Compound; Symmetry; Functional; Result
Ba₄Pd₄In; P4₂/n; r2SCAN; cell volume per atom 31.1 Å3/atom
ScMn₆Sn₄Ge₂; Amm2; r2SCAN; "mean Bader effective charge QB of Sc 1.47 e; mean Bader effective charge QB of Mn 0.33 e; mean Bader effective charge QB of Sn -0.60 e; mean Bader effective charge QB of Ge -0.53 e"
Y6AuC3; P21/m; r2SCAN; calculated electronic band gap Eg with SOC included 0.00 eV
K3SbS4; Cmc21; r2SCAN+rVV10; "3p-projected electron count per K site in the occupied bands 6.0; K 3p-band center vs. VBM (occupied states) -12.60 eV; 5s-projected electron count per Sb site in the occupied bands 1.3; Sb 5s-band center vs. VBM (occupied states) -10.03 eV; 5p-projected electron count per Sb site in the occupied bands 2.5; 3p-projected electron count per S site in the occupied bands 4.9"
eta8-Cu₅Sn₄; -; r2SCAN; formation energy from the elements 0.02 eV per atom
RbK₃P₂O₇; C222₁; r2SCAN; "conduction-band density-of-states effective mass 0.57 m₀; effective density of states in the conduction band at room temperature 1.1e+19 per cm³; energy offset of the second conduction band from the first 0.46 eV; mh* 16 m₀; effective hole mass for density of states calculations 12 m₀; effective density of states at the valence band edge at room temperature 9.8e+20 per cm³"
Rb2La2PuO6; C2/m; r2SCAN shifted to the HSE06 gap; "principal refractive index at 589 nm (axis nearly normal to the ab plane) 1.72; index of refraction along b at a wavelength of 589 nm 1.87; n(589 nm) at 6° from the a axis 1.87"
TlDyS2; R-3m; r2SCAN+rVV10; "6s-projected electron count per Tl site in the occupied bands 1.9; Tl 6s-band center vs. VBM (occupied states) -4.61 eV; 6p-projected electron count per Tl site in the occupied bands 0.9; 5d-projected electron count per Dy site in the occupied bands 1.8; 3p-projected electron count per S site in the occupied bands 4.7; S 3p-band center vs. VBM (occupied states) -2.63 eV"